{"compound": "Zn4SnGeO8", "space_group": "C2/m, No. 12", "system": "neutral oxygen vacancy defect (Vac_O) (next to 1 Sn and 3 Zn), 28 atoms per supercell", "method": "HSE06", "calculated widest gap near the Fermi level [eV]": 2.329, "calculated gap between filled and empty levels [eV]": 2.329}
{"compound": "TaIrCoAl", "space_group": "R3m, No. 160", "system": "neutral cobalt antisite on the iridium site (Co_Ir), 32 atoms per supercell", "method": "r²SCANh", "calculated widest gap near the Fermi level [eV]": 0.826, "calculated gap between filled and empty levels [eV]": 0.826, "net spin moment of the cell [μB]": 0.000, "largest spin moment on one atom [μB]": 1.852}